Calculated properties

compound & case & functional & remark & log10 k$_{fwd}$ (k$_{fwd}$ in s⁻¹, adsorbed reactant) at 250 °C \\
\hline
a-SiO₂ surface (4.1 OH·nm⁻²) after conversion of Mo(CO)₆ to Mo(CO)₅* with CO evolution & reaction Mo(CO)5* + H2 → Mo(CO)4(H2)* + CO, cell footprint 1.45 nm², gas pressure set to 10 Pa & transition-state theory on HSE06-D3(BJ)//r2SCAN+rVV10 & not checked against measurements; a higher saddle may lie on the way; an unconfirmed saddle; from a constrained structure, not a true saddle; one patch of a glass that a learned potential made; the slab has a lower form & -0.6 \\
amorphous Si$_{3}$N$_{4}$, surface groups: 4.3 NH$_{2}$/nm² + 4.3 NH/nm² & reaction Mo(CO)6 → MoC6O6(NH2)* (in which the surface's Si-N bond parts, with what it took from the surface in brackets) at a full inhibitor layer of pivalic acid (bound by tBuCOOH + NH2* → C5H9O2* + NH3; 3.4 per nm²), in-plane cell area 1.16 nm², pressure of the gas 10 Pa & transition-state theory on rev-vdW-DF2//r2SCAN+rVV10 & not checked against measurements; from a constrained structure, not a true saddle; its edge-sharing tetrahedra may be unusually reactive; one patch of a glass that a learned potential made; the slab has a lower form; with estimated vibrations & -38.7 \\